According to r2SCAN meta-GGA, VRh8Pt2 (P-1, triclinic) has an average QTAIM charge of V of 1.31 e, an average QTAIM charge of Rh of -0.06 e and an average QTAIM charge of Pt of -0.42 e.

At the r2SCAN meta-GGA level, Y4MgPt (F-43m, cubic) shows a net spin moment of 0.08 μB/atom.

According to r2SCAN+U, CaLaCuGaO5 (Cm, monoclinic) has an average QTAIM atomic volume of Ca of 12.2 Å^3, an average QTAIM atomic volume of La of 18.0 Å^3, an average QTAIM atomic volume of Cu of 8.6 Å^3, an average QTAIM atomic volume of Ga of 9.2 Å^3 and an average QTAIM atomic volume of O of 13.9 Å^3.

At the r2SCAN meta-GGA level, Y2ScHfP4 (P2/m, monoclinic) shows a n(Y 4d) per atom summed over filled states of 2.1, a n(Sc 3d) per atom summed over filled states of 1.8, a n(Hf 5d) per atom summed over filled states of 2.9, a n(P 3p) per atom summed over filled states of 4.0 and a P 3p-band center vs. EF (occupied states) of -3.29 eV.

According to r2SCAN meta-GGA, η-diiron carbide has a d(log moment)/d(log volume) of 0.68 and a bulk modulus (K) of 238 GPa.

According to r2SCAN meta-GGA, Pd8Au2Al (C2/m, monoclinic) has an average QTAIM charge of Pd of -0.19 e, an average QTAIM charge of Au of -0.14 e and an average QTAIM charge of Al of 1.83 e.

According to r2SCAN meta-GGA, Y3Ga5 (Pnma, orthorhombic) has a shear modulus G of 40.0 GPa, a Young's modulus E of 102 GPa, a Poisson's ratio (μ) of 0.28, a ρ_calc of 6.06 g/cm³, a bulk modulus (K) of 76.8 GPa and an A^U of 0.43.

According to r2SCAN+U+rVV10, MoO(AsO4) (P4/n) has an E_f of -1.67 eV/atom.

At the r2SCAN meta-GGA level, Ca2YAu2 (P4/mbm, tetragonal) shows an atomic volume of 26.4 Å3/atom.

At the r2SCAN+rVV10 level, IrS2 (P-1) shows an interband imaginary permittivity ε″ at 0.5 eV of 2.4, an interband imaginary permittivity ε″ at 0.75 eV of 4.6, an interband imaginary permittivity ε″ at 1 eV of 5.7, an interband imaginary permittivity ε″ at 1.25 eV of 4.9, an interband imaginary permittivity ε″ at 1.5 eV of 6.2 and an interband imaginary permittivity ε″ at 2 eV of 13.

At the r2SCAN meta-GGA level, NaZn(SO4)F (C2/c, monoclinic) shows a hole effective mass at 5° from the normal to the ab plane of 2.4 m₀, a mh* along b of 4.3 m₀ and a mh at 5° to [100] of 6.8 m₀.

According to r2SCAN+U, SrLa2Co3O9 (P-1, triclinic) has an average QTAIM atomic volume of Sr of 15.1 Å^3, an average QTAIM atomic volume of La of 17.0 Å^3, an average QTAIM atomic volume of Co of 6.9 Å^3 and an average QTAIM atomic volume of O of 11.0 Å^3.

At the r2SCAN meta-GGA level, SrY5 (Amm2, orthorhombic) shows a Sr atomic magnetic moment μ(Sr) of 0.19 Bohr magnetons.

At the HSE06 hybrid DFT level, CaAgF6 (P-1, triclinic) shows a theoretical min. direct gap of 2.29 eV.

At the r2SCAN meta-GGA level, BaPd3Rh4O12 (Im-3, cubic) shows an absorption cross section per unit volume of a small sphere in water from 400 to 700 nm of 12 μm²/μm³ and an absorption cross section per unit volume of a small sphere in water from 700 to 1350 nm of 7.6 μm²/μm³.

According to r2SCAN+rVV10, C10H16N2S4 (P-1) has an atomic volume of 10.0 Å3/atom.